DFT results

Compound  Symmetry  Functional  Result
USe2Br2  No. 2  r2SCAN+rVV10  total magnetic moment per atom 0.00 μB/atom
intermetallic CoRu5Ir6  No. 71  r2SCAN meta-GGA  resistivity × MFP, worst axis 10.0 ×10⁻¹⁶ Ω m²
Ba2LaTi2O7 (barium lanthanum titanium oxide)  No. 139  r2SCAN+U  first-neighbor distance r(Ti–O) 1.96 Å; first-neighbor distance r(La–O) 2.71 Å; first-neighbor distance r(Ba–O) 2.75 Å
Ca2MgSb2  P21/c  r2SCAN+rVV10  Sb 5s orbital occupancy per atom 1.8; antimony 5s band centre (filled states only, valence band top at zero) -8.80 eV; Sb 5p orbital occupancy per atom 4.9; antimony 5p band centre (filled states only, valence band top at zero) -1.83 eV
TaS3 (tantalum sulfide)  No. 11  r2SCAN+rVV10  C11 66.8 GPa; C12 23.9 GPa; C13 49.2 GPa; C22 215 GPa; C23 29.7 GPa; C33 119 GPa
InCr5Se8 (indium chromium selenide)  No. 12  r2SCAN meta-GGA  average partial charge on indium by Bader partitioning 0.71 e; average partial charge on chromium by Bader partitioning 1.25 e; average partial charge on selenium by Bader partitioning -0.87 e
MgCr2Ge4O12  No. 5  r2SCAN+U  b-axis hole mass mh,b 6.2 m_e; mh* (5° from c) 7.9 m_e; effective mass of holes at 5° to the bc-plane normal 27 m_e
Cs2NiPd3F12 (cesium nickel palladium fluoride)  No. 12  r2SCAN+U  F 2p orbital occupancy per atom 5.6; fluorine 2p band centre (filled states only, valence band top at zero) -4.29 eV
Er5Pt2Bi  I4/mcm  r2SCAN meta-GGA  width of the hyperbolic frequency range 0.00 eV; mean ε2 over 800–2500 nm (interband only, no Drude term) 34
LaNiPdSbAs  No. 129  r2SCAN meta-GGA  unscreened plasma frequency 3.57 eV; r.m.s. Fermi speed 5.01 ×10⁵ m/s; resistivity–mean free path product (ρλ) 20.5 ×10⁻¹⁶ Ω m²; minimum plasma frequency 3.29 eV; highest plasma frequency ωp in any direction 3.70 eV; resistivity–mean free path product along the best axis 18.2 ×10⁻¹⁶ Ω m²
intermetallic Y2PdAg  No. 123  r2SCAN meta-GGA  average volume of yttrium atoms by Bader partitioning 16.3 Å³; average volume of palladium atoms by Bader partitioning 28.6 Å³; average volume of silver atoms by Bader partitioning 29.2 Å³
Ba3SrMo2O9  P-3m1  r2SCAN+U  Ba 5p orbital occupancy per atom 5.9; barium 5p band centre (filled states only, valence band top at zero) -12.63 eV; Mo 4d orbital occupancy per atom 3.5; molybdenum 4d band centre (filled states only, valence band top at zero) -4.97 eV; O 2p orbital occupancy per atom 5.0; oxygen 2p band centre (filled states only, valence band top at zero) -3.61 eV
intermetallic Y2Ni3Rh  No. 166  r2SCAN meta-GGA  C11 202 GPa; C12 113 GPa; C13 101 GPa; C33 207 GPa; C44 48.3 GPa; C14 11.9 GPa
intermetallic LaTiIr2Zn  No. 119  r2SCAN meta-GGA  volume per atom 19.2 Å3/atom
intermetallic Pt2Cu3Au  No. 123  r2SCAN meta-GGA  bulk modulus K 194 GPa
intermetallic LaPd6In6  No. 71  r2SCAN meta-GGA  lanthanum 5d density of states at the Fermi energy per eV per lanthanum atom 0.88; lanthanum 4f density of states at the Fermi energy per eV per lanthanum atom 0.099; palladium 4d density of states at the Fermi energy per eV per palladium atom 0.45; indium 5s density of states at the Fermi energy per eV per indium atom 0.061; indium 5p density of states at the Fermi energy per eV per indium atom 0.55